[DFT (LDA)] ScPt7 (Fm-3m): formation energy = -0.54 eV per atom
[MACE-MPA-0 (machine-learned potential)] AuCo2Sn (P4/mmm, tetragonal) (remark: without LO-TO splitting): highest optical phonon frequency at Γ = 192 cm⁻¹
[HSEsol] HfTi2S4Se2 (P-3m1): theoretical energy gap = 0.41 eV
[DFT-PBEsol] CsNa2PSe4 (I-42m, tetragonal): theoretical energy gap = 1.68 eV
[DFT-PBEsol] GaN6Sc4Y (P2/m, monoclinic): formation energy = -1.66 eV per atom
[DFT-PBEsol] Co4Sc5Si (P4/mmm, tetragonal): lowest ω_opt(Γ) (< 0 if imaginary) = 69.07 cm⁻¹
[DFT-PBEsol] FLuS (R-3m, rhombohedral), [0001]–[11-20] shear strain: +1.12%: lowest ω_opt(Γ) (< 0 if imaginary) = 43.92 cm⁻¹, average ε∞ = 5.200, zero-frequency electronic refractive index (directional average) = 2.280
[DFT-r2SCAN] MoIr2Co (Cmcm): DOS near EF (about ±0.2 eV) = 0.831 states/eV per atom
[BEEF-vdW] CuAu2Sn4 (C2/m): DOS near EF (about ±0.2 eV) = 0.349 states/eV per atom
[DFT-PBEsol] Au5Co (P4/mmm, tetragonal) (remark: without LO-TO splitting): highest optical phonon frequency at Γ = 212 cm⁻¹
[DFT-PBEsol] AgHfSi2 (P4/nmm, tetragonal): formation energy = -0.38 eV per atom
[vdW-DF-cx] In3Pt2 (P-3m1, trigonal), under uniaxial strain of -1.5% in the [0001] direction: DOS near EF (about ±0.2 eV) = 0.257 states/eV per atom, strain energy = 1.618 meV/atom, uniaxial stress σ (positive in tension) = -1.944 GPa
[DFT-PBEsol] Rb3KCd2Pb2 (Pm): shear modulus (VRH average) = 6.64 GPa, Young's modulus (Voigt–Reuss–Hill average) = 16.94 GPa, isotropic Poisson ratio (VRH) = 0.274, speed of sound (longitudinal, polycrystalline) = 2.110 km/s, vt (polycrystal) = 1.177 km/s, Debye temperature from elastic wave velocities = 113.7 K
[r2SCAN+rVV10+SOC] La2Au6Al (P-3m1): formation energy = -0.72 eV per atom
[DFT (LDA)] Au2BaGe (P6_3/mmc, hexagonal) (remark: doubtful: it includes the strain energy of another functional's geometry): formation energy = -0.47 eV per atom
[DFT-r2SCAN] AlCdCsP2 (C2/m, monoclinic): conduction-band effective mass = 0.23 m0